First-principles data

Within DFT (r2SCAN), Ag(OH)F [No. 9] is found to have a cell volume per atom of 11.5 Å3/atom.
LaPtAl [No. 109] was studied in DFT (r2SCAN), where its mass per unit volume equals 8.39 g/cm^3 and its DOS at E_F equals 0.78 per eV per atom.
Within r2SCAN+rVV10, Cu2TcI6 [R-3] is found to have a site magnetic moment (max.) of 2.18 μB, a J_s of 0.00 T and an energetic preference for ferromagnetism over the lowest-lying alternative ordering of -24 meV per magnetic atom.
Within hybrid DFT (HSE06), LiLuSe2 [No. 10] is found to have a formation energy of -1.83 eV atom⁻¹.